{"compound": "zero-bias (short-circuit) wurtzite AlN(0001) capacitor with two SrO-terminated SrNbO₃(001) contacts", "system": "8 cation planes thick, cubic perovskite SrNbO3 strained to fit the film, abrupt single-domain model, planes counted from the interface that the polarization points away from", "method": "r²SCAN+rVV10", "remark": "not checked against measurements; the electrode is strained by up to 5.7%; an electrode reconstructed", "out-of-plane polar displacement of cations relative to anions in cation layer 7 [Å]": 0.54, "out-of-plane polar displacement of cations relative to anions in cation layer 8 [Å]": 0.49}
{"compound": "tetragonal P4mm BaTiO₃(001) slab between two Rh-terminated RhAl(001) contacts held at the same potential", "system": "16 cation planes thick, ending in TiO2 below and BaO above, CsCl-type RhAl strained to fit the film, abrupt single-domain model, polarized toward the top interface, planes counted from the interface that the polarization points away from", "method": "r²SCAN+rVV10", "remark": "not checked against measurements; the electrode is strained by up to 5.7%", "out-of-plane polar displacement of cations relative to anions in cation layer 7 [Å]": 0.15, "out-of-plane polar displacement of cations relative to anions in cation layer 8 [Å]": 0.13, "out-of-plane polar displacement of cations relative to anions in cation layer 9 [Å]": 0.15, "out-of-plane polar displacement of cations relative to anions in cation layer 10 [Å]": 0.13, "out-of-plane polar displacement of cations relative to anions in cation layer 11 [Å]": 0.15, "out-of-plane polar displacement of cations relative to anions in cation layer 12 [Å]": 0.13}
{"compound": "a shorted capacitor of wurtzite Al0.67Sc0.33N (0001) between Al(111) electrodes", "system": "8 cation planes thick, ordered alloy with zigzag chains of the rarer cation, fcc Al strained to fit the film, abrupt single-domain model, with 1/3 H added for each outermost cation at its top interface, polarized toward the top interface, planes counted from the interface that the polarization points away from", "method": "r²SCAN+rVV10", "remark": "not checked against measurements; an electrode reconstructed", "out-of-plane polar displacement of cations relative to anions in cation layer 7 [Å]": 0.50, "out-of-plane polar displacement of cations relative to anions in cation layer 8 [Å]": 0.53}
{"compound": "metal–ferroelectric–metal stack (P4mm BaTiO₃ (001) film, RuO₂ (110) electrodes with O termination, short-circuited)", "system": "11 cation planes thick, ending in BaO, rutile RuO2 strained to fit the film, single domain, planes counted from the interface that the polarization points away from", "method": "r²SCAN+rVV10", "remark": "not checked against measurements; an interface reacted", "out-of-plane polar displacement of cations relative to anions in cation layer 7 [Å]": 0.09, "out-of-plane polar displacement of cations relative to anions in cation layer 8 [Å]": 0.09, "out-of-plane polar displacement of cations relative to anions in cation layer 9 [Å]": 0.12, "out-of-plane polar displacement of cations relative to anions in cation layer 10 [Å]": 0.05, "out-of-plane polar displacement of cations relative to anions in cation layer 11 [Å]": -0.01}
{"compound": "shorted SrVO₃(001)/PbTiO₃(001)/SrVO₃(001) MFM stack (tetragonal P4mm ferroelectric, SrO electrode termination)", "system": "17 cation planes thick, ending in TiO2, cubic perovskite SrVO3 strained to fit the film, abrupt single-domain model, planes counted from the interface that the polarization points away from", "method": "r²SCAN+rVV10", "remark": "not checked against measurements", "out-of-plane polar displacement of cations relative to anions in cation layer 7 [Å]": 0.24, "out-of-plane polar displacement of cations relative to anions in cation layer 8 [Å]": 0.30, "out-of-plane polar displacement of cations relative to anions in cation layer 9 [Å]": 0.24, "out-of-plane polar displacement of cations relative to anions in cation layer 10 [Å]": 0.30, "out-of-plane polar displacement of cations relative to anions in cation layer 11 [Å]": 0.24, "out-of-plane polar displacement of cations relative to anions in cation layer 12 [Å]": 0.30}
{"compound": "wurtzite AlN(0001) slab between two VN(110) contacts held at equal potential", "system": "8 cation layers thick, VN (NaCl structure) strained to the film's in-plane lattice, single-domain state, abrupt interfaces, layer 1 on the negative bound-charge side", "method": "r²SCAN+rVV10", "remark": "not checked against measurements; the electrode is strained by up to 7.3%; an electrode reconstructed", "out-of-plane polar displacement of cations relative to anions in cation layer 7 [Å]": 0.58, "out-of-plane polar displacement of cations relative to anions in cation layer 8 [Å]": 0.59}
{"compound": "tetragonal P4mm PbTiO₃(001) slab between two Ni-terminated NiAl(001) contacts held at the same potential", "system": "ferroelectric thickness 17 cation layers, PbO terminal planes, CsCl-structure NiAl contacts strained to match the film, ideally abrupt interfaces, one domain, first layer next to the electrode that P points away from", "method": "r²SCAN+rVV10", "remark": "not checked against measurements", "out-of-plane polar displacement of cations relative to anions in cation layer 7 [Å]": 0.42, "out-of-plane polar displacement of cations relative to anions in cation layer 8 [Å]": 0.31, "out-of-plane polar displacement of cations relative to anions in cation layer 9 [Å]": 0.42, "out-of-plane polar displacement of cations relative to anions in cation layer 10 [Å]": 0.31, "out-of-plane polar displacement of cations relative to anions in cation layer 11 [Å]": 0.41, "out-of-plane polar displacement of cations relative to anions in cation layer 12 [Å]": 0.31}
{"compound": "wurtzite AlN(0001) film sandwiched between Ni-terminated NiSi₂(001) electrodes under short-circuit conditions", "system": "8 cation planes thick, fluorite-type NiSi2 strained to fit the film, abrupt single-domain model, planes counted from the interface that the polarization points away from", "method": "r²SCAN+rVV10", "remark": "not checked against measurements; an electrode reconstructed", "out-of-plane polar displacement of cations relative to anions in cation layer 7 [Å]": 0.58, "out-of-plane polar displacement of cations relative to anions in cation layer 8 [Å]": 0.61}
{"compound": "wurtzite Al₀.₆₇Sc₀.₃₃N(0001) film sandwiched between Al-terminated CoAl(001) electrodes under short-circuit conditions", "system": "8 cation planes thick, ordered alloy with zigzag chains of the rarer cation, CsCl-type CoAl strained to fit the film, abrupt single-domain model, planes counted from the interface that the polarization points away from", "method": "r²SCAN+rVV10", "remark": "not checked against measurements", "out-of-plane polar displacement of cations relative to anions in cation layer 7 [Å]": 0.52, "out-of-plane polar displacement of cations relative to anions in cation layer 8 [Å]": 0.57}
{"compound": "a shorted capacitor of wurtzite Al0.67Sc0.33N (0001) between N-ended VN(111) electrodes", "system": "8 cation planes thick, ordered alloy with zigzag chains of the rarer cation, rock-salt VN strained to fit the film, abrupt single-domain model, planes counted from the interface that the polarization points away from", "method": "r²SCAN+rVV10", "remark": "not checked against measurements; an electrode reconstructed", "out-of-plane polar displacement of cations relative to anions in cation layer 7 [Å]": 0.49, "out-of-plane polar displacement of cations relative to anions in cation layer 8 [Å]": 0.54}
{"compound": "parallel-plate capacitor of wurtzite-type AlN(0001) with both Pt(110) plates grounded", "system": "8 cation layers thick, fcc Pt strained to match the film, abrupt interfaces, single domain, layers numbered along the polarization direction", "method": "r²SCAN+rVV10", "remark": "not checked against measurements; an electrode reconstructed", "out-of-plane polar displacement of cations relative to anions in cation layer 7 [Å]": 0.59, "out-of-plane polar displacement of cations relative to anions in cation layer 8 [Å]": 0.61}
{"compound": "a shorted capacitor of wurtzite Al0.67Sc0.33N (0001) between Pt(111) electrodes", "system": "8 cation planes thick, ordered alloy with zigzag chains of the rarer cation, fcc Pt strained to fit the film, abrupt single-domain model, with Al in place of all the outermost cations at its top interface, polarized toward the top interface, planes counted from the interface that the polarization points away from", "method": "r²SCAN+rVV10", "remark": "not checked against measurements", "out-of-plane polar displacement of cations relative to anions in cation layer 7 [Å]": 0.51, "out-of-plane polar displacement of cations relative to anions in cation layer 8 [Å]": 0.53}
{"compound": "wurtzite Al₀.₆₇Sc₀.₃₃N(0001) film sandwiched between Ti-terminated TiN(111) electrodes under short-circuit conditions", "system": "8 cation planes thick, ordered alloy with zigzag chains of the rarer cation, at +1% biaxial strain, rock-salt TiN strained to fit the film, abrupt single-domain model, planes counted from the interface that the polarization points away from", "method": "r²SCAN+rVV10", "remark": "not checked against measurements", "out-of-plane polar displacement of cations relative to anions in cation layer 7 [Å]": 0.50, "out-of-plane polar displacement of cations relative to anions in cation layer 8 [Å]": 0.53}
{"compound": "polar tetragonal (P4mm) PbTiO₃(001) slab between the (001) faces of two short-circuited platinum electrodes", "system": "17 cation planes thick, ending in TiO2, fcc Pt strained to fit the film, abrupt single-domain model, with Nb in place of all the outermost cations at its top interface, polarized away from the top interface, planes counted from the interface that the polarization points away from", "method": "r²SCAN+rVV10", "remark": "not checked against measurements", "out-of-plane polar displacement of cations relative to anions in cation layer 7 [Å]": 0.35, "out-of-plane polar displacement of cations relative to anions in cation layer 8 [Å]": 0.49, "out-of-plane polar displacement of cations relative to anions in cation layer 9 [Å]": 0.35, "out-of-plane polar displacement of cations relative to anions in cation layer 10 [Å]": 0.49, "out-of-plane polar displacement of cations relative to anions in cation layer 11 [Å]": 0.35, "out-of-plane polar displacement of cations relative to anions in cation layer 12 [Å]": 0.49}
{"compound": "a shorted capacitor of tetragonal (P4mm) KNbO3 (001) between SrO-ended SrIrO3(001) electrodes", "system": "17 cation planes thick, ending in NbO2, cubic perovskite SrIrO3 strained to fit the film, abrupt single-domain model, planes counted from the interface that the polarization points away from", "method": "r²SCAN+rVV10", "remark": "not checked against measurements", "out-of-plane polar displacement of cations relative to anions in cation layer 7 [Å]": 0.12, "out-of-plane polar displacement of cations relative to anions in cation layer 8 [Å]": 0.07, "out-of-plane polar displacement of cations relative to anions in cation layer 9 [Å]": 0.12, "out-of-plane polar displacement of cations relative to anions in cation layer 10 [Å]": 0.07, "out-of-plane polar displacement of cations relative to anions in cation layer 11 [Å]": 0.11, "out-of-plane polar displacement of cations relative to anions in cation layer 12 [Å]": 0.06}
{"compound": "polar tetragonal (P4mm) KNbO₃(001) slab between the (001) faces of two short-circuited silver electrodes", "system": "16 cation planes thick, ending in NbO2 below and KO above, fcc Ag strained to fit the film, abrupt single-domain model, polarized toward the top interface, planes counted from the interface that the polarization points away from", "method": "r²SCAN+rVV10", "remark": "not checked against measurements", "out-of-plane polar displacement of cations relative to anions in cation layer 7 [Å]": 0.20, "out-of-plane polar displacement of cations relative to anions in cation layer 8 [Å]": 0.15, "out-of-plane polar displacement of cations relative to anions in cation layer 9 [Å]": 0.20, "out-of-plane polar displacement of cations relative to anions in cation layer 10 [Å]": 0.15, "out-of-plane polar displacement of cations relative to anions in cation layer 11 [Å]": 0.20, "out-of-plane polar displacement of cations relative to anions in cation layer 12 [Å]": 0.15}
{"compound": "zero-bias (short-circuit) wurtzite AlN(0001) capacitor with two LaO-terminated LaNiO₃(001) contacts", "system": "8 cation planes thick, cubic perovskite LaNiO3 strained to fit the film, abrupt single-domain model, planes counted from the interface that the polarization points away from", "method": "r²SCAN+rVV10", "remark": "not checked against measurements; an electrode reconstructed", "out-of-plane polar displacement of cations relative to anions in cation layer 7 [Å]": 0.51, "out-of-plane polar displacement of cations relative to anions in cation layer 8 [Å]": 0.45}
{"compound": "wurtzite Al₀.₇₅Sc₀.₂₅N(0001) film sandwiched between Ta-terminated TaN(111) electrodes under short-circuit conditions", "system": "TaN in the rock-salt structure constrained to the film's in-plane cell, ordered alloy 8 cationic layers thick with minority cations along zigzag chains, one domain, sharp interfaces, polarization directed away from the electrode next to the first layer", "method": "r²SCAN+rVV10", "remark": "not checked against measurements; an electrode reconstructed", "out-of-plane polar displacement of cations relative to anions in cation layer 7 [Å]": 0.55, "out-of-plane polar displacement of cations relative to anions in cation layer 8 [Å]": 0.58}
{"compound": "parallel-plate capacitor of wurtzite-type AlN(0001) with both Mo(110) plates grounded", "system": "12 cation planes thick, bcc Mo strained to fit the film, abrupt single-domain model, planes counted from the interface that the polarization points away from", "method": "r²SCAN+rVV10", "remark": "not checked against measurements", "out-of-plane polar displacement of cations relative to anions in cation layer 7 [Å]": 0.59, "out-of-plane polar displacement of cations relative to anions in cation layer 8 [Å]": 0.59, "out-of-plane polar displacement of cations relative to anions in cation layer 9 [Å]": 0.59, "out-of-plane polar displacement of cations relative to anions in cation layer 10 [Å]": 0.59, "out-of-plane polar displacement of cations relative to anions in cation layer 11 [Å]": 0.59, "out-of-plane polar displacement of cations relative to anions in cation layer 12 [Å]": 0.63}
{"compound": "shorted SrRuO₃(001)/PbTiO₃(001)/SrRuO₃(001) MFM stack (tetragonal P4mm ferroelectric, SrO electrode termination)", "system": "17 cation planes thick, ending in TiO2, cubic perovskite SrRuO3 strained to fit the film, abrupt single-domain model, with Sn in place of all the outermost cations at its top interface, polarized away from the top interface, planes counted from the interface that the polarization points away from", "method": "r²SCAN+rVV10", "remark": "not checked against measurements", "out-of-plane polar displacement of cations relative to anions in cation layer 7 [Å]": 0.21, "out-of-plane polar displacement of cations relative to anions in cation layer 8 [Å]": 0.25, "out-of-plane polar displacement of cations relative to anions in cation layer 9 [Å]": 0.21, "out-of-plane polar displacement of cations relative to anions in cation layer 10 [Å]": 0.25, "out-of-plane polar displacement of cations relative to anions in cation layer 11 [Å]": 0.21, "out-of-plane polar displacement of cations relative to anions in cation layer 12 [Å]": 0.25}
{"compound": "WZ Al₀.₆₇Sc₀.₃₃N(0001) between (0001)-oriented zirconium plates with no voltage across them", "system": "8 cation planes thick, ordered alloy with zigzag chains of the rarer cation, hcp Zr strained to fit the film, single domain, planes counted from the interface that the polarization points away from", "method": "r²SCAN+rVV10", "remark": "not checked against measurements; an interface reacted", "out-of-plane polar displacement of cations relative to anions in cation layer 7 [Å]": 0.50, "out-of-plane polar displacement of cations relative to anions in cation layer 8 [Å]": -0.91}
{"compound": "parallel-plate capacitor of wurtzite-type GaN(0001) with both Cr(110) plates grounded", "system": "8 cation planes thick, bcc Cr strained to fit the film, single domain, planes counted from the interface that the polarization points away from", "method": "r²SCAN+rVV10", "remark": "not checked against measurements; an interface reacted", "out-of-plane polar displacement of cations relative to anions in cation layer 7 [Å]": 0.66, "out-of-plane polar displacement of cations relative to anions in cation layer 8 [Å]": 0.72}
{"compound": "parallel-plate capacitor of wurtzite-type GaN(0001) with both Al(111) plates grounded", "system": "8 cation planes thick, fcc Al strained to fit the film, single domain, planes counted from the interface that the polarization points away from", "method": "r²SCAN+rVV10", "remark": "not checked against measurements; an electrode reconstructed; an interface reacted", "out-of-plane polar displacement of cations relative to anions in cation layer 7 [Å]": 0.64, "out-of-plane polar displacement of cations relative to anions in cation layer 8 [Å]": 0.69}
{"compound": "shorted SrRuO₃(001)/BaTiO₃(001)/SrRuO₃(001) MFM stack (tetragonal P4mm ferroelectric, RuO₂ electrode termination)", "system": "9 cation planes thick, ending in BaO, cubic perovskite SrRuO3 strained to fit the film, abrupt single-domain model, polarity named as it started, planes counted from the interface that the polarization points away from", "method": "r²SCAN+rVV10", "remark": "not checked against measurements; the film lost most of its polarization as it relaxed", "out-of-plane polar displacement of cations relative to anions in cation layer 7 [Å]": 0.01, "out-of-plane polar displacement of cations relative to anions in cation layer 8 [Å]": 0.00, "out-of-plane polar displacement of cations relative to anions in cation layer 9 [Å]": 0.04}
{"compound": "shorted SrRuO₃(001)/PbZr₀.₅Ti₀.₅O₃(001)/SrRuO₃(001) MFM stack (tetragonal P4mm ferroelectric, SrO electrode termination)", "system": "17 cation planes thick, ending in (Zr,Ti)O2, ordered alloy, cubic perovskite SrRuO3 strained to fit the film, abrupt single-domain model, planes counted from the interface that the polarization points away from", "method": "r²SCAN+rVV10", "remark": "not checked against measurements", "out-of-plane polar displacement of cations relative to anions in cation layer 7 [Å]": 0.28, "out-of-plane polar displacement of cations relative to anions in cation layer 8 [Å]": 0.37, "out-of-plane polar displacement of cations relative to anions in cation layer 9 [Å]": 0.28, "out-of-plane polar displacement of cations relative to anions in cation layer 10 [Å]": 0.37, "out-of-plane polar displacement of cations relative to anions in cation layer 11 [Å]": 0.28, "out-of-plane polar displacement of cations relative to anions in cation layer 12 [Å]": 0.37}
{"compound": "shorted SrIrO₃(001)/PbZr₀.₅Ti₀.₅O₃(001)/SrIrO₃(001) MFM stack (tetragonal P4mm ferroelectric, SrO electrode termination)", "system": "17 cation planes thick, ending in (Zr,Ti)O2, ordered alloy, cubic perovskite SrIrO3 strained to fit the film, abrupt single-domain model, planes counted from the interface that the polarization points away from", "method": "r²SCAN+rVV10", "remark": "not checked against measurements", "out-of-plane polar displacement of cations relative to anions in cation layer 7 [Å]": 0.28, "out-of-plane polar displacement of cations relative to anions in cation layer 8 [Å]": 0.36, "out-of-plane polar displacement of cations relative to anions in cation layer 9 [Å]": 0.27, "out-of-plane polar displacement of cations relative to anions in cation layer 10 [Å]": 0.36, "out-of-plane polar displacement of cations relative to anions in cation layer 11 [Å]": 0.28, "out-of-plane polar displacement of cations relative to anions in cation layer 12 [Å]": 0.36}
{"compound": "a shorted capacitor of wurtzite AlN (0001) between Ni(111) electrodes", "system": "8 cation planes thick, fcc Ni strained to fit the film, abrupt single-domain model, planes counted from the interface that the polarization points away from", "method": "r²SCAN+rVV10", "remark": "not checked against measurements", "out-of-plane polar displacement of cations relative to anions in cation layer 7 [Å]": 0.59, "out-of-plane polar displacement of cations relative to anions in cation layer 8 [Å]": 0.63}
{"compound": "WZ Al₀.₆₇Sc₀.₃₃N(0001) between (0001)-oriented hafnium plates with no voltage across them", "system": "8 cation planes thick, ordered alloy with zigzag chains of the rarer cation, hcp Hf strained to fit the film, single domain, planes counted from the interface that the polarization points away from", "method": "r²SCAN+rVV10", "remark": "not checked against measurements; an interface reacted", "out-of-plane polar displacement of cations relative to anions in cation layer 7 [Å]": 0.53, "out-of-plane polar displacement of cations relative to anions in cation layer 8 [Å]": -0.82}
{"compound": "tetragonal P4mm PbTiO₃(001) slab between two Ru-terminated RuAl(001) contacts held at the same potential", "system": "ferroelectric thickness 17 cation layers, TiO₂ terminal planes, CsCl-structure RuAl contacts strained to match the film, ideally abrupt interfaces, one domain, first layer next to the electrode that P points away from", "method": "r²SCAN+rVV10", "remark": "not checked against measurements; the electrode is strained by up to 8.0%", "out-of-plane polar displacement of cations relative to anions in cation layer 7 [Å]": 0.29, "out-of-plane polar displacement of cations relative to anions in cation layer 8 [Å]": 0.38, "out-of-plane polar displacement of cations relative to anions in cation layer 9 [Å]": 0.29, "out-of-plane polar displacement of cations relative to anions in cation layer 10 [Å]": 0.37, "out-of-plane polar displacement of cations relative to anions in cation layer 11 [Å]": 0.29, "out-of-plane polar displacement of cations relative to anions in cation layer 12 [Å]": 0.37}
{"compound": "wurtzite AlN(0001) film sandwiched between Si-terminated CoSi₂(001) electrodes under short-circuit conditions", "system": "8 cation planes thick, fluorite-type CoSi2 strained to fit the film, abrupt single-domain model, planes counted from the interface that the polarization points away from", "method": "r²SCAN+rVV10", "remark": "not checked against measurements; an electrode reconstructed", "out-of-plane polar displacement of cations relative to anions in cation layer 7 [Å]": 0.61, "out-of-plane polar displacement of cations relative to anions in cation layer 8 [Å]": 0.62}
{"compound": "shorted SrMoO₃(001)/BaTiO₃(001)/SrMoO₃(001) MFM stack (tetragonal P4mm ferroelectric, SrO electrode termination)", "system": "17 cation planes thick, ending in TiO2, cubic perovskite SrMoO3 strained to fit the film, abrupt single-domain model, planes counted from the interface that the polarization points away from", "method": "r²SCAN+rVV10", "remark": "not checked against measurements", "out-of-plane polar displacement of cations relative to anions in cation layer 7 [Å]": 0.11, "out-of-plane polar displacement of cations relative to anions in cation layer 8 [Å]": 0.09, "out-of-plane polar displacement of cations relative to anions in cation layer 9 [Å]": 0.11, "out-of-plane polar displacement of cations relative to anions in cation layer 10 [Å]": 0.08, "out-of-plane polar displacement of cations relative to anions in cation layer 11 [Å]": 0.10, "out-of-plane polar displacement of cations relative to anions in cation layer 12 [Å]": 0.08}
{"compound": "a shorted capacitor of tetragonal (P4mm) BaTiO3 (001) between Rh(001) electrodes", "system": "16 cation planes thick, ending in TiO2 below and BaO above, fcc Rh strained to fit the film, abrupt single-domain model, polarized toward the top interface, reached by spontaneous reversal from the opposite polarity, planes counted from the interface that the polarization points away from", "method": "r²SCAN+rVV10", "remark": "not checked against measurements", "out-of-plane polar displacement of cations relative to anions in cation layer 7 [Å]": 0.15, "out-of-plane polar displacement of cations relative to anions in cation layer 8 [Å]": 0.14, "out-of-plane polar displacement of cations relative to anions in cation layer 9 [Å]": 0.15, "out-of-plane polar displacement of cations relative to anions in cation layer 10 [Å]": 0.14, "out-of-plane polar displacement of cations relative to anions in cation layer 11 [Å]": 0.15, "out-of-plane polar displacement of cations relative to anions in cation layer 12 [Å]": 0.14}